Computed values

At the rVV10 level, Fe2Ga2S5 [P-3m1, No. 164] (under uniaxial strain of +1.2% in the [11-20] direction) (remark: not the ground state) shows a lowest optical-branch frequency at the BZ center (negative for an imaginary mode) of 34.81 cm⁻¹.